Calculated properties

Compound & Space group & Case & Theory & Remark & Result \\
\hline
Ir in place of one Al atom 2.2 Å below the Al/Rh-terminated RhAl(110) surface & - & - & RPBE on rescaled rev-vdW-DF2 geometries & the same calculation in rev-vdW-DF2 missed its lab check on pure metals & ΔE_sub (Ir from Ir(s), Al to Al(s)) 3.30 eV; E_seg (vs. equivalent site 4.3 Å deep, negative when this site is preferred) -0.21 eV \\
orthorhombic Ta₃N₅ (tritantalum pentanitride) & Cmcm, No. 63 & bismuth at the tantalum position (Bi(Ta)), 4c Wyckoff site, 6 N neighbors, mean distance 2.08 Å & r2SCAN with HSE06 band edges & a further charge may be stable & highest stable charge state 4 e; lowest thermodynamically stable charge state -2 e \\
clean 4H-SiC(112̄0) surface & - & N atom (bonded to 2 H and C, and to Si of the surface) of intact adsorbed aniline, adsorbed at an areal density of 0.93/nm² & PBEsol ΔSCF on r2SCAN+rVV10 geometries & - & N 1s binding energy (referenced to the vacuum level of the adsorbate-free surface, calibrated to one measured line) 405.72 eV \\
HfSiO4 & I41/amd & P on Si's site next to a vacancy of Si, charge 0, spin 1/2, about C1 symmetry, nucleus: O with 2 Hf at 1.94 to 1.97 Å, 2.5 Å from the atom with the most spin & DD-PBE0 on HSE06 geometries & the sign means little, as η is near 1 & ¹⁷O quadrupole coupling constant -0.79 MHz \\
AlClI₃* → AlI₃* + Cl* on the Al-terminated NiAl(100) surface & - & - & RPBE//rev-vdW-DF2 & this method puts whole depositions too far uphill; an adsorbate has partly split & surface reaction energy ΔE, each adsorbate in its own cell -0.04 eV \\
one He atom on free-standing monolayer 1H-MoS2 with a vacancy of one Mo and all its six S neighbours & - & transition-state structure for through-plane transport & r2SCAN+rVV10 & - & distortion energy of the sheet 0.06 eV; total spin moment M_s 6 μ_B \\
reaction of IrHF₅ with H₂ to form IrH₂F₄ and HF in the gas phase & - & - & transition-state theory with Eckart tunneling on PBE0-D3(BJ)//ωB97X-D3(BJ) & the same calculation in ωB97M-V missed its lab check on rates; one step's saddle wasn't found in DFT; needs a change of spin, so may be far slower; a far lower saddle may exist; a path in another spin may be far faster; strong spin-orbit coupling is left out & log_10(k_∞/cm³ molecule⁻¹ s⁻¹) at 100 °C on the doublet surface -32.3; log_10(k_∞/cm³ molecule⁻¹ s⁻¹) at 200 °C on the doublet surface -28.2; log_10(k_∞/cm³ molecule⁻¹ s⁻¹) at 300 °C on the doublet surface -25.3; log_10(k_∞/cm³ molecule⁻¹ s⁻¹) at 400 °C on the doublet surface -23.2 \\
polar orthorhombic (Pca21) Hf0.5Zr0.5O2 with Mg on 3.12% of the cation sites, compensating vacancies on 1.56% of the O sites and uncompensated vacancies on 1.56% of the O sites & - & stress-free, one quasi-random Zr16Hf15MgO62 cell & DFT-LDA & not checked against measurements & polycrystalline bulk modulus in the Hill approximation 222 GPa; VRH shear modulus 105 GPa \\
cleavage of TaBr₅* into TaBr₄* + Br* on an Al₃Ta(110) slab terminated by Al and pre-covered by 5.0 C₂H₅ per nm² & - & slab cell with a surface area of 1.4 nm² & RPBE//rev-vdW-DF2 & the layer rearranges into a higher form than its reference, and a lower one may exist; it binds differently on the clean surface & transition-state energy relative to that on the clean surface, both referenced to the gas phase 2.33 eV \\
the aqueous cleavage of the Ge-H bond of GeH2(SiH3)-H (a cluster model of SiGe) by F⁻ & - & 3 further explicit waters, etchant at 1 mol/L, direct path with no adduct & DLPNO-CCSD(T)/CBS//B3LYP-D4 plus ωB97M-V/SMD solvation & this method missed its lab check & Gibbs energy of the transition state relative to the separated reactants (Ge-F forms, Ge-O forms, Ge-H breaks and H transfer, 25 °C) 186.1 kJ/mol \\
Mg substituting for one Ni atom in the outermost layer of the ferromagnetic Ni(100) surface & - & - & RPBE on rescaled rev-vdW-DF2 geometries & the same calculation in rev-vdW-DF2 missed its lab check on pure metals & formation energy of substitutional Mg on the Ni site, referenced to solid Mg and ferromagnetic solid Ni -1.03 eV; E_seg (vs. equivalent site 5.2 Å deep, negative when this site is preferred) -0.89 eV \\
diffusion of the interstitial N along the coincidence interface of Al3Sc(111) with O-terminated α-quartz SiO2(0001) & - & matched at 3:4 surface cells, rotated by 30°, SiO2 strained by 1.7% and 1.7% & r²SCAN & this method missed its lab check; an idealized interface; a lower structure may exist & E_m along [101̄] 1.68 eV; E_m along [1̄21̄] 1.68 eV; migration barrier along the easiest direction, referenced to bulk 0.61 eV; migration barrier in the easiest direction minus the bulk's, plus the segregation energy -1.24 eV \\
gas-phase oxidative addition TaHCp2 + CH4 → TaH2(CH3)Cp2 & - & - & ωB97X-D3(BJ) & - & ΔS_r(T = 298 K, P = 1 bar) -167.0 J/(mol K); ΔZPE of reaction 9.1 kJ mol⁻¹ \\
BCl₃ on an AlN(0001) slab with 75% as many F as top Al atoms & - & undissociated, 1.00 molecules/nm² & r2SCAN+rVV10 & the slab has an unscreened polarization field; a bond of the surface opens & closest bonding distance of adsorbate Cl to surface Al 2.30 Å; closest bonding distance of adsorbate B to surface F 1.46 Å; largest B-Cl bond length change, adsorbed minus free molecule 0.197 Å \\
Nb2N & P-31m & Cd on Nb's site & RPBE on r2SCAN geometries & not checked against measurements & defect formation energy of dissolved Cd, chemical potentials fixed by bulk Cd and bulk Nb 3.10 eV \\
(101) surface of α-cristobalite SiO₂ with NH₂ at a coverage of 4.9 nm⁻² & - & C atom (in C4H10AlO; bonded to 3 H and C; one of 2 alike) of the adsorbed product of the step N-H* + AlMe2(OiPr) → N-AlMe(OiPr)* + CH4, adsorbed at an areal density of 0.61/nm² & PBEsol ΔSCF on r2SCAN+rVV10 geometries & not checked against measurements; one of several forms of this termination; the surface is metastable, as it has a lower form; the product may have lower forms & carbon 1s core-electron binding energy shift (ΔCEBE) relative to C bonded to 3 H and one C in gaseous (CH3)2AlOCH(CH3)2 -1.68 eV \\
amorphous GeS2 & - & reaction S-S + CH3OH → S-OCH3 + H-S of one molecule with one S-S bond, at one 2.06 Å bond picked for a low transition state, with the attacked S bonded to 1 S and 1 Ge, and the leaving S to 1 S and 1 Ge at an angle of 93° to the bond & transition-state theory on r2SCAN+rVV10 & not checked against measurements; a learned potential made the glass; other bonds change too; may be several orders of magnitude too high; the highest of 2 saddles; a higher saddle may lie on the way; no tunnelling or back reaction & log10 rate coefficient (s⁻¹, molecule already at the bond, 25 °C) -25.1; base-10 logarithm of the per-bond reaction rate in s⁻¹ under equilibrium with the gas phase (p = 1 bar, T = 25 °C) -30.6 \\
isolated Pt adatom on an h-BN monolayer & - & - & HSE06+D3(BJ)//r2SCAN+rVV10 & the same calculation in r2SCAN+rVV10 missed its lab check on metal adatoms & ΔE_ads from the free atom (negative = exothermic) -1.492 eV \\
amorphous InGaZnO4 with 6.9 OH per nm² & - & band of the O-H stretch of OH bonded to Ga (one mode per cell) at the reacting site after the step O-AlCl2* + H2O → O-AlCl(OH)* + HCl (earlier: AlCl3 monomer binds at O-H and loses Cl as HCl), 1.2 nm² cell & rev-vdW-DF2 & such values missed their lab check in r2SCAN+rVV10; one small patch, and a learned potential made the glass; the product may have lower forms & harmonic frequency 3671 1/cm \\
amorphous oxide of In and Ga in the atomic ratio 1:2 & - & O atom (neighbours Ga at 1.82 Å (which has 5 O), In at 2.10 Å (5 O), In at 2.21 Å (5 O)), melt-quench model no. 8, without defects, 1 eV smearing, energy calibration from the experimental ZnO peak position & r2SCAN with half a core hole & such values missed their lab check; a learned potential made the glass & O K-edge absorption onset at a cross section of 0.25 Mb 532.13 eV; spectral centroid E_c of the oxygen K-edge absorption in the range 528 to 548 eV 538.49 eV; O K-edge NEXAFS peak position (1st of 4) 533.9 eV; O K-edge absorption peak energy (2nd of 4 peaks) 536.2 eV; position of the 3rd of 4 oxygen K-edge X-ray absorption peaks 538.4 eV; O K-edge XAS peak position (4th of 4 peaks) 545.4 eV \\
amorphous oxide of Ga and Zn in the atomic ratio 2:1 & - & O atom (bonded to 3 Ga; 3.34 Å from the defect) at interstitial H (charge -1; as H on metal; nearest metals Ga at 1.6 Å, Zn at 2.5 Å, Zn at 3.0 Å, Zn at 3.1 Å and Zn at 3.2 Å) & LAK on r2SCAN geometries & such values missed their lab check; a learned potential made the glass; usually not the lowest form at this charge & ¹⁷O quadrupolar coupling constant C_Q 5.32 MHz \\
cubic ZnS (zinc(II) sulfide) & F4̄3m, No. 216 & Ag_Zn at the ISF on the (111) plane, defect charge of -1 & r²SCAN & not checked against measurements & dopant segregation energy at the site closest to the fault plane, taken from the side of the polar fault with the lower dopant energy, negative values meaning segregation is favored 0.006 eV; dopant segregation energy at the most favorable site near the fault, taken from the side of the polar fault with the lower dopant energy, negative values meaning segregation is favored -0.007 eV \\
beryllium- and germanium-codoped wurtzite AlN, with 12.5% and 12.5% of cation sites occupied, respectively & - & unstressed, one Al₃₆Be₆Ge₆N₄₈ SQS, uniform polarity inversion across the flat-layer hexagonal state & DFT-LDA & the same calculation in r2SCAN+rVV10 missed its lab check; real films switch at far lower fields & forward-switching intrinsic E_c, from the steepest gradient of the energy–polarization path 29.8 MV/cm; intrinsic switching field from the maximum slope of the energy path, backward 29.6 MV/cm \\
clean (101̄0) face of GaN & - & reaction GeH4(g) → GeH3* + H* (dissociative adsorption; GeH3 goes to the N atom and H to the Ga atom) at two top atoms that face each other across a trough (bare Ga and bare N), in-plane supercell area 1.32 nm² & transition-state theory on ωB97M-V//r2SCAN+rVV10 & r2SCAN+rVV10 missed its lab check on barriers & common logarithm of the barrier-crossing frequency per free site, in s⁻¹, from the gas at 1 Torr and 700 °C 2.7; common logarithm of the barrier-crossing frequency per free site, in s⁻¹, from the gas at 1 Torr and 900 °C 2.8; common logarithm of the barrier-crossing frequency per free site, in s⁻¹, from the gas at 1 Torr and 1100 °C 2.8; log10 of the rate constant in s⁻¹ from the adsorbed state at 700 °C 9.9; log10 of the rate constant in s⁻¹ from the adsorbed state at 900 °C 10.3; log10 of the rate constant in s⁻¹ from the adsorbed state at 1100 °C 10.5 \\